HSE06 on r²SCAN+rVV10 geometries predicts that monoclinic (P21/c) ZrO2 with La on 6.25% of the cation sites, Gd on 6.25% of the cation sites and compensating vacancies on 3.12% of the O sites (stress-free, one quasi-random Zr28La2Gd2O62 cell) (remark: not checked against measurements; the polar phase is strongly distorted; 4f levels left out) has an E<sub>HOMO</sub> − E<sub>HOMO</sub>(polar Pca2_1 phase), anion-aligned of -0.11 eV and an E<sub>CBM</sub> − E<sub>CBM</sub>(polar Pca21 phase), aligned at the anions of 0.01 eV.
harmonic transition-state theory on rev-vdW-DF2 predicts that the reaction Ir(acac)3* → Ir(CH3C(O)CC(CH3)O)(acac)2* + H* on Ir(111) precovered with 1.9 acac per nm² (1.61 nm² cell, acac: acetylacetonate) (remark: this method missed its lab check on clean surfaces' barriers; the barrier may be too high, as the path starts above the reactants' lowest state; may be too fast, as any rise to the separated fragments isn't counted) has a decadic logarithm of the forward rate coefficient in s⁻¹ at 200 °C of 2.3, a decadic logarithm of the forward rate coefficient in s⁻¹ at 300 °C of 3.6 and a decadic logarithm of the forward rate coefficient in s⁻¹ at 400 °C of 4.5.
GGA-PBEsol predicts that the [1-10] symmetric tilt Σ33(118) GB in body-centred cubic Nb (remark: not checked against measurements) has a work of separation (W<sub>sep</sub>) of 4.36 J/m^2.
TASK on r²SCAN geometries gives F-43m InP containing 3.1×10²⁰ cm⁻³ of Be_In defects (1.56% of In sites) (ordered neutral dopants, r2SCAN+rVV10 lattice parameters of the pristine host, spin-orbit coupling neglected) (remark: not checked against measurements) a ratio of free-hole concentration to dopant concentration of 1.